La2Mg2N2SO (No. 6) was studied in PBEsol (remark: doubtful: the cell and its end members may not have kept one structure), where its excess enthalpy over a mechanical mixture of Pmc21 MgLaNO and Pmc21 MgLaNS equals 68.07 meV/atom.